Computed values

According to r2SCAN, an O atom (bonded to 2 Ga and 1 Zn; 3.92 Å from the defect) at interstitial H (charge -1; as H on metal; nearest metals Zn at 1.7 Å, Zn at 1.7 Å, Ga at 2.6 Å, Ga at 3.0 Å and Zn at 3.6 Å) in amorphous In-Ga-Zn oxide (In:Ga:Zn = 1:3:2) (remark: not checked against measurements; a learned potential made the glass; usually not the lowest form at this charge; without the cell's charged background, about 0.2 eV higher per unit of positive charge; with the core hole its sign may differ) has an initial-state contribution to the O 1s binding energy shift from the average over O atoms in the defect-free film of -0.43 eV and an initial-state ΔBE(O 1s) vs. the same atom without the defect of 0.10 eV.

According to B3LYP-D4/C-PCM with no outer waters, the monoanion [Sn(C2H4NO2)(OH)4]⁻ in water solution (octahedral, singlet, ligand bound by 1 amine N and 1 carboxyl O; ligand, in any protonation state: glycinate) has a largest harmonic wavenumber of 3799 cm-1.

At the r²SCAN with a full core hole level, an O atom (neighbours Zn at 1.89 Å (which has 4 O), Zn at 1.92 Å (4 O), Zn at 2.00 Å (4 O), Zn at 2.13 Å (3 O); 3.31 Å from the defect) at an O vacancy (charge 0; the missing O was bonded to 1 Ga and 2 Zn; nearest metals Zn at 1.6 Å, Zn at 1.6 Å, Ga at 1.6 Å, Zn at 3.3 Å and Zn at 3.4 Å) in amorphous Ga-Zn oxide (Ga:Zn = 1:2) (1 eV broadening, energy scale calibrated to ZnO's measured peak) (remark: not checked against measurements; a learned potential made the glass) shows a maximum cross-section σ_max of the 1st of 3 O K-edge absorption peaks of 0.89 Mb, an O K-edge XANES peak height (absolute cross section, 2nd of 3 peaks) of 0.61 Mb and an O K-edge XAS peak height (absolute cross section, 3rd of 3 peaks) of 0.43 Mb.

According to r2SCAN, an O atom (bonded to 3 Ga; 3.83 Å from the defect) at interstitial H (charge -1; as a hydroxyl; nearest metals Ga at 2.4 Å, Ga at 2.4 Å, Ga at 2.5 Å, Ga at 3.0 Å and Ga at 3.2 Å) in non-crystalline Ga2O3 (remark: not checked against measurements; a learned potential made the glass; metals trap two of the electrons; without the cell's charged background, about 0.2 eV higher per unit of positive charge; with the core hole its sign may differ) has an initial-state contribution to the O 1s binding energy shift from the average over O atoms in the defect-free film of 0.41 eV and an initial-state ΔBE(O 1s) vs. the same atom without the defect of 0.18 eV.